[r²SCAN+U] MnP3O9 (space group P-1): conduction-band density-of-states effective mass = 16 mₑ, effective DOS Nc (T = 300 K) = 1.6e+21 cm^-3, ΔE to next CB (same spin) = 2.10 eV, hole effective mass mp* = 27 mₑ, mdh* = 12 mₑ, hole effective density of states (Nv) at 300 K = 1e+21 cm^-3
[r²SCAN] TlAg2AlF6 (space group R-3): conduction-band density-of-states effective mass = 0.72 mₑ, effective DOS Nc (T = 300 K) = 1.5e+19 cm^-3, gap to the next-higher conduction band = 2.18 eV, hole effective mass mp* = 5.7 mₑ, mdh* = 7.4 mₑ, hole effective density of states (Nv) at 300 K = 5.1e+20 cm^-3
[r²SCAN+rVV10] K3Hg2Cl7 (space group I4/mmm): conduction-band density-of-states effective mass = 0.54 mₑ, effective DOS Nc (T = 300 K) = 1e+19 cm^-3, gap to the next-higher conduction band = 1.56 eV, hole effective mass mp* = 1.2 mₑ, mdh* = 10 mₑ, hole effective density of states (Nv) at 300 K = 8.1e+20 cm^-3
[r²SCAN+rVV10] C23H14O (space group P-1): conduction-band density-of-states effective mass = 4.7 mₑ, effective DOS Nc (T = 300 K) = 2.6e+20 cm^-3, gap to the next-higher conduction band = 0.17 eV, hole effective mass mp* = 11 mₑ, mdh* = 8.8 mₑ, hole effective density of states (Nv) at 300 K = 6.5e+20 cm^-3
[r²SCAN+rVV10] C10H16N2O4 (space group P21): conduction-band density-of-states effective mass = 5.3 mₑ, effective DOS Nc (T = 300 K) = 3.1e+20 cm^-3, gap to the next-higher conduction band = 0.03 eV, hole effective mass mp* = 5.8 mₑ, mdh* = 4.5 mₑ, hole effective density of states (Nv) at 300 K = 2.4e+20 cm^-3
[r²SCAN] Ra2AcBiO6 (space group R-3): conduction-band density-of-states effective mass = 0.63 mₑ, effective DOS Nc (T = 300 K) = 1.3e+19 cm^-3, gap to the next-higher conduction band = 2.96 eV, hole effective mass mp* = 1.4 mₑ, mdh* = 8.1 mₑ, hole effective density of states (Nv) at 300 K = 5.8e+20 cm^-3
[r²SCAN+U] SrCo3O(PO4)3 (space group P21/m): conduction-band density-of-states effective mass = 10 mₑ, effective DOS Nc (T = 300 K) = 8.1e+20 cm^-3, ΔE to next CB (same spin) = 0.30 eV, hole effective mass mp* = 33 mₑ, mdh* = 15 mₑ, hole effective density of states (Nv) at 300 K = 1.4e+21 cm^-3
[r²SCAN] Cs4KPu3O12 (space group Immm): conduction-band density-of-states effective mass = 1.8 mₑ, effective DOS Nc (T = 300 K) = 6.1e+19 cm^-3, ΔE to next CB (same spin) = 0.27 eV, exchange splitting between the conduction band minima of the two spin channels = 0.40 eV, hole effective mass mp* = 5.4 mₑ, mdh* = 5.0 mₑ
[r²SCAN+rVV10] Li3Tl3MgBr8 (space group R-3m): conduction-band density-of-states effective mass = 0.42 mₑ, effective DOS Nc (T = 300 K) = 6.9e+18 cm^-3, gap to the next-higher conduction band = 0.82 eV, hole effective mass mp* = 0.69 mₑ, mdh* = 1.1 mₑ, hole effective density of states (Nv) at 300 K = 2.9e+19 cm^-3
[r²SCAN+U] Co2ZrGe4O12 (space group P4/nbm): conduction-band density-of-states effective mass = 0.47 mₑ, effective DOS Nc (T = 300 K) = 8.1e+18 cm^-3, ΔE to next CB (same spin) = 0.29 eV, hole effective mass mp* = 2.9 mₑ, mdh* = 2.7 mₑ, hole effective density of states (Nv) at 300 K = 1.1e+20 cm^-3
[r²SCAN+rVV10] Fr2NaCmBr6 (space group Fm-3m): conduction-band density-of-states effective mass = 17 mₑ, effective DOS Nc (T = 300 K) = 1.8e+21 cm^-3, ΔE to next CB (same spin) = 0.12 eV, exchange splitting between the conduction band minima of the two spin channels = 0.98 eV, hole effective mass mp* = 2.4 mₑ, mdh* = 3.8 mₑ
[r²SCAN] BaMgF6 (space group C2/m): conduction-band density-of-states effective mass = 6.3 mₑ, effective DOS Nc (T = 300 K) = 4e+20 cm^-3, ΔE to next CB (same spin) = 0.05 eV, hole effective mass mp* = 4.2 mₑ, mdh* = 7.5 mₑ, hole effective density of states (Nv) at 300 K = 5.1e+20 cm^-3
[r²SCAN] K3Cu(CN)4 (space group R3c): conduction-band density-of-states effective mass = 3.7 mₑ, effective DOS Nc (T = 300 K) = 1.8e+20 cm^-3, gap to the next-higher conduction band = 0.13 eV, mdh* = 37 mₑ, hole effective density of states (Nv) at 300 K = 5.7e+21 cm^-3, energy separation between the two highest valence bands = 0.00 eV
[r²SCAN] Na3BiSiO4(CO3) (space group P21/m): conduction-band density-of-states effective mass = 2.3 mₑ, effective DOS Nc (T = 300 K) = 8.6e+19 cm^-3, gap to the next-higher conduction band = 0.12 eV, hole effective mass mp* = 0.96 mₑ, mdh* = 3.8 mₑ, hole effective density of states (Nv) at 300 K = 1.9e+20 cm^-3
[r²SCAN+U] MnZrO3 (space group R-3): conduction-band density-of-states effective mass = 8.9 mₑ, effective DOS Nc (T = 300 K) = 6.6e+20 cm^-3, ΔE to next CB (same spin) = 0.14 eV, hole effective mass mp* = 5.6 mₑ, mdh* = 18 mₑ, hole effective density of states (Nv) at 300 K = 1.8e+21 cm^-3
[r²SCAN+rVV10] RaCd2P2 (space group P-3m1): conduction-band density-of-states effective mass = 0.11 mₑ, effective DOS Nc (T = 300 K) = 9.1e+17 cm^-3, gap to the next-higher conduction band = 0.20 eV, hole effective mass mp* = 0.45 mₑ, mdh* = 0.90 mₑ, hole effective density of states (Nv) at 300 K = 2.2e+19 cm^-3